formula & space group & system & theory & remark & result \\
\hline
monoclinic ZnBa2NAs & P21/m & - & r²SCAN & without LO-TO splitting & highest Γ-point phonon frequency 548 cm-1 \\
trigonal Al3InSc2N6 & P-3m1 & - & r²SCAN & - & heat of formation -1.4 eV/atom \\
Hf3TiC4 & Pm-3m & - & HSE & without LO-TO splitting & highest Γ-point phonon frequency 626 cm-1 \\
cubic Ca3AsBr3 & Pm-3m & - & r2SCAN+D3(BJ) & - & static k value 10 \\
trigonal Al2Ga4As5Sb & P3m1 & - & HSE & - & theoretical bandgap 0.7 eV \\
Mg6S5Se & C2/m & - & GGA-PBEsol & - & heat of formation -1.5 eV/atom \\
monoclinic ZrSrSi2O7 & C2 & - & r²SCAN & - & electron band mass 2.57 m_0 \\
tetragonal VLi2RbO4 & I-42m & - & GGA-PBEsol & - & static k value 11 \\
tetragonal Mg4KSb3 & P4/mmm & at 2 GPa & MACE-MPA-0 (machine-learned potential) & - & lowest optical-branch frequency at the BZ center (negative for an imaginary mode) 47.72 cm-1 \\
trigonal CdCa2O3 & P-3m1 & - & r²SCAN & - & static k value 15 \\
tetragonal Al3Fe2Ca & P4/mmm & on the lattice of CaRu2Al3 & TM & - & electronic density of states near the Fermi level (within about 0.2 eV) 0.588 states/eV per atom; spin polarisation in the vicinity of the Fermi level -14.77 %; maximum local spin moment 1.861 μB \\
cubic CuRh2Nb & Fm-3m & - & PBEsol+DMFT & - & largest local d moment surviving at long times in the paramagnet 0.068 μB; max. instantaneous d moment 1.691 μB; mass enhancement factor 1.114 \\
orthorhombic Au2KRbSeS & Amm2 & - & GGA-PBEsol & - & cell volume per atom 30 A^3/atom \\
rhombohedral Al3InP3As & R3m & - & SCAN0 & - & theoretical bandgap 2.8 eV \\
CuInAl4O8 & F-43m & - & MACE-MPA-0 (machine-learned potential) & - & bulk elastic modulus 183 GPa \\
In4AlP4As & Imm2 & - & HSE & without LO-TO splitting & highest Γ-point phonon frequency 400 cm-1 \\